First-principles data

| Crystal | Case | Functional | Remark | Quadrupole coupling C_Q of ¹⁷O [MHz] |
|---|---|---|---|---|
| amorphous InGaZnO4 | O atom (bonded to 2 In, 1 Ga and 1 Zn; 3.60 Å from the defect) at interstitial H (charge +1; as a hydroxyl; nearest metals Zn at 2.3 Å, In at 2.5 Å, Zn at 2.6 Å, Ga at 2.6 Å and Zn at 2.8 Å) | HSE06 on r2SCAN geometries | such values missed their lab check; a learned potential made the glass; the sign means little, as η is near 1 | 2.79 |